DFT results

crystal; space group; case; theory; remark; result
monoclinic GaIn4P3As2; #8; neutral point defect P(As) (next to 4 In), 30-atom supercell; PBEsol+D3(BJ); -; calculated highest occupied to lowest unoccupied eigenvalue gap 0.042 eV
corundum-type Ti2O3; #167; -; DFT-PBE; doubtful; D(E) averaged from about 0.4 eV below to about 0.4 eV above EF 0.504 states/eV per atom
orthorhombic HfPN3; #38; -; DFT (r2SCAN); -; "lattice parameter a 2.962 angstrom; unit cell dimension b 5.475 angstrom; lattice parameter c 8.720 angstrom"
tetragonal Ga2AsN; #115; -; optB88-vdW; -; bulk modulus K 88 GPa
β-Ge3N4; P63/m; (0001) surface, 4.6 Å film; DFT (LDA); -; E_vac − E_CBM 5.72 eV
PtSeTe; P3m1; -; DFT-PBEsol; -; "D(E) averaged from about 0.2 eV below to about 0.2 eV above EF 0.331 states/eV per atom; ⟨vF⟩ 5.393 10⁵ m/s"
orthorhombic WP2; -; neutral point defect Va(P) (5-fold site), 36-atom supercell; WC; -; D(E) averaged from about 0.4 eV below to about 0.4 eV above EF 0.333 states/eV per atom
tetragonal Al2RhRu (110); #123; 6.3 Å thick; DFT (LDA); -; work function Φ 5.00 eV